{"compound": "reaction RuOCl4(g) + e⁻ → RuOCl3⁺(g) + Cl⁻(g) + e⁻", "method": "ωB97M-V//ωB97X-D3(BJ)", "remark": "not checked against measurements", "thermodynamic threshold energy at 0 K [eV]": 7.81}
{"compound": "electron-impact ion-pair formation of Ge⁺ and S⁻ from gas-phase GeS", "method": "PBE0-D3(BJ)//ωB97X-D3(BJ)", "remark": "not checked against measurements", "thermodynamic threshold energy at 0 K [eV]": 11.31}